{"formula": "SrNiGe", "sg": "Pnma", "case": "(100)-oriented surface, Ge-terminated, with Sr beneath", "xc": "r²SCAN", "average surface stress (f_xx + f_yy)/2 (positive in tension) [N/m]": 0.0}
{"formula": "tetragonal CsPb2Cl5", "sg": "I4/mcm", "case": "(101)-oriented surface, terminated by a half-occupied layer of Cl, with Cl and Pb beneath", "xc": "r²SCAN+rVV10", "average surface stress (f_xx + f_yy)/2 (positive in tension) [N/m]": 0.1}
{"formula": "Pb2PdBr6", "sg": "P2_1/c", "case": "(100)-oriented surface, Br-terminated, with Pb beneath", "xc": "r²SCAN+rVV10", "average surface stress (f_xx + f_yy)/2 (positive in tension) [N/m]": 0.5}
{"formula": "Ca4BiPO", "sg": "I4mm", "case": "(110) surface, ending in half a plane of Ca over Ca2BiPO", "xc": "r²SCAN", "average surface stress (f_xx + f_yy)/2 (positive in tension) [N/m]": 0.5}
{"formula": "Ni3In2S2", "sg": "R-3m", "case": "(10-11)-oriented surface, terminated by a half-occupied layer of NiIn, with S beneath", "xc": "r²SCAN", "average surface stress (f_xx + f_yy)/2 (positive in tension) [N/m]": 0.2}
{"formula": "KNaNdNbO5", "sg": "P4/nmm", "case": "(101) surface, ending in Na over 2 O", "xc": "r²SCAN", "average surface stress (f_xx + f_yy)/2 (positive in tension) [N/m]": 0.1}
{"formula": "La5Au2", "sg": "C2/c", "case": "(110)-oriented surface, La-terminated, with Au beneath", "xc": "r²SCAN", "average surface stress (f_xx + f_yy)/2 (positive in tension) [N/m]": 0.8}
{"formula": "Mo9Se11", "sg": "P6_3/m", "case": "(0001)-oriented surface, Se-terminated, with 3 Mo, 3 Se and Mo3Se3 beneath", "xc": "r²SCAN", "average surface stress (f_xx + f_yy)/2 (positive in tension) [N/m]": 0.1}
{"formula": "Ba5Mg2", "sg": "Ibam", "case": "(110)-oriented surface, terminated by a half-occupied layer of Ba, with Mg beneath", "xc": "r²SCAN", "average surface stress (f_xx + f_yy)/2 (positive in tension) [N/m]": 0.0}
{"formula": "Sr2CaPd4Sb3", "sg": "P-4m2", "case": "(112)-oriented surface, Sb-terminated, with Pd beneath", "xc": "r²SCAN", "average surface stress (f_xx + f_yy)/2 (positive in tension) [N/m]": 0.4}
{"formula": "SmSbTe", "sg": "P4/nmm", "case": "(100)-oriented surface, SmSbTe-terminated, with SmSbTe beneath", "xc": "r²SCAN+rVV10", "average surface stress (f_xx + f_yy)/2 (positive in tension) [N/m]": 0.6}
{"formula": "EuAuAs", "sg": "P63/mmc", "case": "(10-10) surface, ending in AuAs over 2 Eu", "xc": "r²SCAN", "average surface stress (f_xx + f_yy)/2 (positive in tension) [N/m]": 1.3}
{"formula": "Y6C3S2", "sg": "C2/m", "case": "(001) surface, ending in half a plane of S over 3 Y", "xc": "r²SCAN", "average surface stress (f_xx + f_yy)/2 (positive in tension) [N/m]": 0.3}
{"formula": "InGa2Cl7", "sg": "Pna21", "case": "(100) surface, ending in Cl over Cl, Cl and InGa", "xc": "r²SCAN+rVV10", "average surface stress (f_xx + f_yy)/2 (positive in tension) [N/m]": -0.1}
{"formula": "L12 ScPd3", "sg": "Pm-3m", "case": "(110)-oriented surface, terminated by a half-occupied layer of Pd, with ScPd beneath", "xc": "r²SCAN", "average surface stress (f_xx + f_yy)/2 (positive in tension) [N/m]": 1.1}
{"formula": "Zn3Mn3O8", "sg": "C2/m", "case": "(001)-oriented surface, terminated by a half-occupied layer of Mn, with Zn beneath", "xc": "r²SCAN", "average surface stress (f_xx + f_yy)/2 (positive in tension) [N/m]": -1.3}
{"formula": "ZrNbCo2", "sg": "P2_1/m", "case": "(10-1)-oriented surface, Co-terminated, with Zr beneath", "xc": "r²SCAN", "average surface stress (f_xx + f_yy)/2 (positive in tension) [N/m]": 1.3}
{"formula": "YAl", "sg": "Cmcm", "case": "(010) surface, ending in Y over Al", "xc": "r²SCAN", "average surface stress (f_xx + f_yy)/2 (positive in tension) [N/m]": 0.7}
{"formula": "C14H16CdN2O6S", "sg": "C2/c", "case": "(010)-oriented surface, terminated by 2 H (out of H2S), with 2 C (out of C6H4O4), 2 H, a half-occupied layer of C, 2 H, C4H4O4 (out of C6H4O4), S (out of H2S) and C2N2 beneath", "xc": "r²SCAN+rVV10", "average surface stress (f_xx + f_yy)/2 (positive in tension) [N/m]": 0.4}
{"formula": "Mo2Ga2C", "sg": "P6_3/mmc", "case": "(0001)-oriented surface, Ga-terminated, with Mo beneath", "xc": "r²SCAN", "average surface stress (f_xx + f_yy)/2 (positive in tension) [N/m]": 1.5}
{"formula": "VMnNiPt", "sg": "Pmmm", "case": "(111)-oriented surface, VMnNiPt-terminated, with VMnNiPt beneath", "xc": "r²SCAN", "average surface stress (f_xx + f_yy)/2 (positive in tension) [N/m]": 1.4}
{"formula": "cesium selenocyanate (CsSeCN)", "sg": "Pnma", "case": "(010)-oriented surface, CsSeCN-terminated, with CsSeCN beneath", "xc": "r²SCAN+rVV10", "average surface stress (f_xx + f_yy)/2 (positive in tension) [N/m]": 0.1}
{"formula": "Y2CS", "sg": "R-3m", "case": "(10-14) surface, ending in Y over CS", "xc": "r²SCAN", "average surface stress (f_xx + f_yy)/2 (positive in tension) [N/m]": 1.8}
{"formula": "ZrTaO4", "sg": "P2_1/c", "case": "(11-1)-oriented surface, O-terminated, with ZrTaO2 beneath", "xc": "r²SCAN", "average surface stress (f_xx + f_yy)/2 (positive in tension) [N/m]": 1.2}
{"formula": "NbMnSi", "sg": "P-62m", "case": "(10-10) surface, ending in Nb over Si", "xc": "r²SCAN", "average surface stress (f_xx + f_yy)/2 (positive in tension) [N/m]": 0.6}
{"formula": "Nb10Si7", "sg": "P-31m", "case": "(10-10)-oriented surface, terminated by 2 Si, with 2 Nb beneath", "xc": "r²SCAN", "average surface stress (f_xx + f_yy)/2 (positive in tension) [N/m]": 4.0}
{"formula": "ZrRhP", "sg": "Pnma", "case": "(100)-oriented surface, Zr-terminated, with Rh beneath", "xc": "r²SCAN", "average surface stress (f_xx + f_yy)/2 (positive in tension) [N/m]": 0.0}
{"formula": "Bi2(SeO3)2(SeO4)", "sg": "C2/c", "case": "(110)-oriented surface, O-terminated, with a half-occupied layer of O and Se beneath", "xc": "r²SCAN", "average surface stress (f_xx + f_yy)/2 (positive in tension) [N/m]": -0.8}
{"formula": "IrGe", "sg": "Pnma", "case": "(101)-oriented surface, Ge-terminated, with Ir2Ge beneath", "xc": "r²SCAN", "average surface stress (f_xx + f_yy)/2 (positive in tension) [N/m]": 2.9}
{"formula": "potassium phosphide (K3P)", "sg": "P6_3/mmc", "case": "(0001)-oriented surface, K-terminated, with KP beneath", "xc": "r²SCAN+rVV10", "average surface stress (f_xx + f_yy)/2 (positive in tension) [N/m]": 0.6}
{"formula": "B2 MgAg", "case": "(100)-oriented surface, terminated by a half-occupied layer of Ag, with Mg beneath", "xc": "r²SCAN", "average surface stress (f_xx + f_yy)/2 (positive in tension) [N/m]": 0.9}
{"formula": "Ba2Ti6O13", "sg": "C2/m", "case": "(100) surface, ending in half a plane of O over Ba", "xc": "r²SCAN+U", "average surface stress (f_xx + f_yy)/2 (positive in tension) [N/m]": 0.1}